DFT results

Calculations on ordered In0.4Al0.6P in No. 160 with DFT (PBE) yield a hole eff. mass (directional harmonic avg.) of 0.284 m0.

Calculations on NaCuO in No. 139 (-4.5% biaxial strain in the (100) plane, other dimensions held) with PBEsol+U (remark: doubtful) yield a hole eff. mass (directional harmonic avg.) of 4.059 m0.

With DFT (PBE), we obtain for Mg2ZrO4 in No. 74 (+2% uniaxial strain along [010]) (remark: doubtful) a hole eff. mass (directional harmonic avg.) of 1.287 m0.

With LDA (VWN), we obtain for ScTaO4 in P-4m2 a hole eff. mass (directional harmonic avg.) of 1.302 m0.